Calculated properties

Within optB88-vdW//r2SCAN+rVV10, the reaction C4H9S* → C4H8 + S* + H* at a full inhibitor layer of butanethiol (bound by BuSH → C4H9S* + ½ H2; 5.3 per nm²) on W(110), with half a layer of O in threefold hollows (2×1) (1.70 nm² cell) (remark: r2SCAN+rVV10 missed its lab check on layers' densities and losses; a higher saddle may lie on the way) is found to have an activation energy of 1.78 eV.

The reaction MoF6 → MoF5* + F* on amine-functionalized monoclinic HfO₂(001) bearing 3.8 bridging NH₂ and 3.8 bridging OH groups per square nanometer (slab cell with a surface area of 1.06 nm²) was studied in rev-vdW-DF2//r2SCAN+rVV10 (remark: r2SCAN+rVV10 missed its lab check on barriers; includes a surface proton's move; other bonds change too; the slab has a lower form), where its Ea from the adsorbed state equals 0.28 eV.